Simulation summary

compound; case; method; remark; result
amorphous Ga-Zn-O with Ga:Zn = 1:5; O atom (neighbours Ga at 2.03 Å (which has 5 O), Zn at 2.03 Å (4 O), Zn at 2.07 Å (4 O), Zn at 2.12 Å (4 O)), defect-free, quenched sample 6, 1 eV broadening, energy scale calibrated to ZnO's measured peak; LAK with a full core hole on r²SCAN geometries; "such values missed their lab check; a learned potential made the glass"; "O K-edge onset energy (σ = 0.25 Mb) 531.95 eV; O K-edge XAS intensity-weighted average energy (IWAE, 528–548 eV) 538.21 eV; O K-edge NEXAFS peak energy (sole peak) 533.9 eV"
amorphous Ga-Zn oxide (Ga:Zn = 1:2); "O atom (neighbours Ga at 1.86 Å (which has 4 O), Ga at 1.91 Å (3 O), Zn at 1.99 Å (4 O); 2.02 Å from the defect) at an O vacancy (charge 0; the missing O was bonded to 1 Ga and 3 Zn; nearest metals Ga at 1.4 Å, Zn at 2.0 Å, Zn at 2.4 Å, Zn at 2.5 Å and Ga at 3.4 Å), 1 eV broadening, energy scale calibrated to ZnO's measured peak"; r²SCAN with a full core hole; "such values missed their lab check; a learned potential made the glass; includes a lasting rearrangement of the glass"; "O K-edge onset energy (σ = 0.25 Mb) 532.51 eV; O K-edge XAS intensity-weighted average energy (IWAE, 528–548 eV) 538.41 eV; photon energy of the 1st of 3 absorption maxima at the oxygen K edge 534.8 eV; O K-edge NEXAFS peak energy (2nd peak out of 3) 536.7 eV; O K-edge photoabsorption peak location (no. 3 of 3) 545.7 eV"
InGaZnO4 in a low-density amorphous state at 4.75 g/cm³; "O atom (of a hydroxyl; neighbours Ga at 1.94 Å (which has 4 O), Zn at 2.19 Å (4 O), Zn at 2.21 Å (4 O); H at 0.989 Å; 0.99 Å from the defect) at interstitial H (charge +1; as a hydroxyl; nearest metals Ga at 2.4 Å, Ga at 2.6 Å, Zn at 2.7 Å, Zn at 2.9 Å and In at 3.2 Å), 1 eV broadening, energy scale calibrated to ZnO's measured peak"; LAK with a full core hole on r²SCAN geometries; "such values missed their lab check; a learned potential made the glass"; "O K-edge onset energy (σ = 0.25 Mb) 533.72 eV; O K-edge XAS intensity-weighted average energy (IWAE, 528–548 eV) 539.23 eV; photon energy of the 1st of 2 absorption maxima at the oxygen K edge 535.3 eV; O K-edge NEXAFS peak energy (2nd peak out of 2) 537.9 eV"
amorphous In-Ga-O with In:Ga = 1:2; O atom (neighbours Ga at 1.86 Å (which has 4 O), In at 2.06 Å (4 O), In at 2.14 Å (5 O)), defect-free, quenched sample 8, 1 eV broadening, energy scale calibrated to ZnO's measured peak; LAK with a full core hole on r²SCAN geometries; "such values missed their lab check; a learned potential made the glass"; "O K-edge onset energy (σ = 0.25 Mb) 531.75 eV; O K-edge XAS intensity-weighted average energy (IWAE, 528–548 eV) 538.29 eV; photon energy of the 1st of 3 absorption maxima at the oxygen K edge 534.0 eV; O K-edge NEXAFS peak energy (2nd peak out of 3) 537.1 eV; O K-edge photoabsorption peak location (no. 3 of 3) 540.5 eV"